First-principles data

When Al<sub>3</sub>Ga<sub>3</sub>N<sub>4</sub>Sb<sub>2</sub> (No. 156) (pressurized to 8 GPa) is calculated with LDA, the mean atomic volume is 13.8 Å3/atom. We ran rev-vdW-DF2 on Al<sub>2</sub>CTe (No. 160) and found that its mean atomic volume is 19.6 Å3/atom. When the aluminum niobium oxide AlNbO<sub>4</sub> (No. 115) is calculated with optB88-vdW, the mean atomic volume is 10.0 Å3/atom. When the bismuth manganese aluminum oxide Bi<sub>2</sub>MnAlO<sub>6</sub> (No. 146) is calculated with GGA-PBEsol, the mean atomic volume is 11.6 Å3/atom.